Calculated properties

## PdCuMg4Ge2 (P-6m2, #187), +2% uniaxial strain along [1-100]
BEEF-vdW results
density of states within about 0.2 eV of the Fermi level: 0.369 states/eV per atom
energy relative to the unstrained cell: 1.137 meV/atom
uniaxial stress, positive in tension: 0.958 GPa